Calculated properties

LuCuO3 (space group Pnma) by r2SCAN+U → calculated density 9.09 g/cm³, energy above the convex hull of competing phases 67 meV/atom
Zr2RhPtCuSn2 (space group R3m) by HSE06 → theoretical smallest valence-to-conduction band separation at the same k-point 0.92 eV
RbGeSbO5 (space group Pna21) by HSE06 → theoretical band-gap energy 4.31 eV
Na2SnS3 (space group C2/m) by r2SCAN+rVV10 → splitting between the lowest and next conduction bands at the conduction band minimum 0.72 eV, smallest separation ΔE_min to the next band for near-edge hole states 0.01 eV, hole effective mass in the lightest direction 0.83 m_0, effective hole mass m_h* along the direction of largest mass 4.43 m_0, energy separation between the VBM and the opposite-spin valence band edge 0.00 eV, energy separation to the next band at the valence band maximum 0.36 eV
KIn4(PF6)4I (space group I4) by HSE06 → theoretical smallest valence-to-conduction band separation at the same k-point 4.76 eV
Na2TiSe3 (space group C2/m) by r2SCAN+rVV10 → ΔE_f -1.35 eV per atom
ordered GaTa0.5Nb1.5O6 (space group Cmmm) by HSE06 → theoretical band-gap energy 1.30 eV
RaSr2PbTe4 (space group Pmmm), temperature: 600, bands: hse06, doping: 21 by r2SCAN's bands fitted to HSE06's (with spin-orbit coupling) → HSE06+SOC band gap of the bands used (negative for band overlap) 1.75 eV
Ti4N5 (space group I4/m), double counting: following, bands: r2scan, kelvin: 600, wavelength: 5000 by r2SCAN+DMFT at 600 K with no U on the anions → theoretical paramagnetic-state gap in the dynamical mean-field theory calculation of optical properties 0.0 eV, 5000 nm optical reflectivity within DMFT 92 %, DMFT-calculated linear absorption coefficient for 5000 nm light 32.0 per μm, DMFT optical spectral weight below 0.5 eV relative to band theory 92 %, solar-weighted absorptance of a smooth, flat surface from dynamical mean-field theory 63 %, visible light transmittance of a 10 nm metal film (DMFT) 43 %
LiMg8Cu8Sn4Ge4 (space group F-43m) by r2SCAN+rVV10, from the optical spectrum → plasma frequency of the conduction electrons 5.95 eV
Cu2MoO4 (space group P2/c) by r2SCAN+U → volume 12.4 Å³/atom
Ag2MgAl2Se5 (space group P21) by HSE06 → theoretical band-gap energy 2.70 eV
Cs4TiO4 (space group P-1), temperature: 300 by Boltzmann equation in r2SCAN → average frequency-normalised phonon linewidth at 300 K (Boltzmann transport, r2SCAN) 11.02 %
BaSr3SnSeS4 (space group P1) by r2SCAN+rVV10 → net spin moment 0.00 Bohr magnetons per atom
CrZrV2O6 (space group R3) by Slack's formula on r2SCAN's elastic constants → phonon thermal conductivity at T = 300 K (Slack model) 11.5 W/(m K)
CoNiBe2 (space group P4/mmm) by r2SCAN+rVV10 → K_0 210 GPa
Au2SbAsTe2 (space group P21/c), temperature: 300 by r2SCAN+rVV10 → r2SCAN BTE lattice thermal conductivity along c at 300 K 3.30 W/(m K)
BeSe (space group P63/mmc) by MPB, on r2SCAN with the gap of HSE06 → min. pitch of two adjacent waveguides operating at 1550 nm 1107 nm
Zn4Be3Si3O13 (space group P-43n), temperature: 300 by r²SCAN → lattice contribution to the thermal conductivity at 300 K, maximized over direction (Boltzmann equation, r2SCAN functional) 18.77 W/(m K), κ_L (avg., isotopically pure, 300 K, r2SCAN-BTE) 19.10 W/(m K), four-phonon contribution to the total scattering rate of heat-carrying phonons at 300 K (BTE, r2SCAN) 5.0 %, mean free path above which phonons carry half of the heat at 300 K (Boltzmann transport, r²SCAN) 210.2 nm, lattice thermal conductivity κ_a at 300 K from r2SCAN BTE calculations 18.77 W/(m K), phonon thermal conductivity along b at 300 K from r²SCAN Boltzmann transport calculations 18.77 W/(m K)
Ta2V4O9 (space group P-3c1) by HSE06 → theoretical smallest valence-to-conduction band separation at the same k-point 2.00 eV, bandgap calculated with spin–orbit coupling (SOC) 1.76 eV
Rb7Na3Er4GeF24 (space group R3) by r2SCAN+rVV10 → volume 17.1 Å³/atom
Ba4Ca2NdAgHf8O24 (space group Pmm2) by r²SCAN → lattice contribution to the thermal conductivity at 300 K, maximized over direction (Boltzmann equation, r2SCAN functional) 2.07 W/(m K)
ThS2 (space group P-3m1), (0001) surface by r2SCAN+rVV10 → surface energy per unit area 0.12 J/m^2
LaSmGd2Cu2TiO10 (space group P21) by r2SCAN+U (remark: 4f levels left out) → theoretical smallest valence-to-conduction band separation at the same k-point 1.78 eV
NiGa2S4 (space group P-3m1) by Boltzmann equation in r2SCAN+rVV10 (remark: without scattering by spins) → κ_L,max/κ_L,min (r2SCAN+vdW, 300 K) 9.2, lowest directional κ_L at 300 K (r2SCAN, phonon BTE) 2.83 W/(m K), average lattice thermal conductivity at 300 K from the Boltzmann transport equation with r2SCAN 18.21 W/(m K)
KGe2Si5Sb (space group R3m) by r2SCAN+rVV10 → ΔE_f -0.01 eV per atom
Sc4O3 (space group Pm-3m) by r²SCAN → K_0 157 GPa
In2GaAlSiTe4 (space group P1), temperature: 300 by Boltzmann equation in r2SCAN+rVV10 → average lattice thermal conductivity at 300 K from the Boltzmann transport equation with r2SCAN 4.42 W/(m K), lowest directional κ_L at 300 K (r2SCAN, phonon BTE) 4.06 W/(m K), ratio of maximum to minimum directional lattice thermal conductivity at 300 K from the Boltzmann transport equation with the r2SCAN functional 1.21, average frequency-normalised phonon linewidth at 300 K (Boltzmann transport, r2SCAN) 0.88 %, relative coherence contribution to the lattice thermal conductivity at 300 K (BTE, r2SCAN) 0.81 %
Mo2O3 (space group R-3c), temperature: 300 by Boltzmann equation in PET-OMat, on a structure that the potential relaxed and DFT didn't → mean LTC at 300 K (phonon Boltzmann equation, machine-learned force field) 34.13 W/(m K), largest principal value of the lattice thermal conductivity tensor at 300 K (machine learning interatomic potential, phonon BTE) 34.41 W/(m K), lattice contribution to the thermal conductivity at 300 K, minimized over direction (Boltzmann equation, ML interatomic potential) 34.00 W/(m K), max-to-min anisotropy ratio of the phonon thermal conductivity at 300 K from BTE calculations with a machine-learned force field 1.01, Tr(κ_L)/3 of the isotope-pure crystal at 300 K from the phonon Boltzmann equation with an ML interatomic potential 36.09 W/(m K), average phonon linewidth-to-frequency ratio at 300 K from the Boltzmann transport equation with a machine-learned interatomic potential 0.75 %
Th3Sb4 (space group I-43d), temperature: 300 by derived from AMSET without the carriers' screening of phonons (r2SCAN's bands fitted to HSE06's, with spin-orbit coupling), and from the phonons' Boltzmann equation (r2SCAN) → ZT_max (n-type, T = 600 K, κ_ph scaled from 300 K) 0.41
type-II clathrate Ge, NM calculation by HSE06 → theoretical smallest valence-to-conduction band separation at the same k-point 1.40 eV, calculated density 4.60 g/cm³ [experiment: Ge (diamond cubic, Fd-3m): density = 5.323 g/cm³ (293 K)]
Lu5Y5Ni4Pt4Au2Sn2Bi4Sb4 (space group I-4) by r²SCAN → shear modulus G 51.3 GPa, elastic modulus (E) 131 GPa